{"formula": "alpha-GaN", "case": "substitutional tungsten impurity at the gallium site, charge +2, spin 1/2, about Cs symmetry, nucleus: Ga with 4 N at 1.92 to 2.03 Å, 3.27 Å from the atom with the most spin, mean of 2 alike", "xc": "DD-PBE0 on HSE06 geometries", "CQ(⁶⁹Ga) [MHz]": 28.8, "atomic spin population (Voronoi partitioning) [electrons]": 0.007}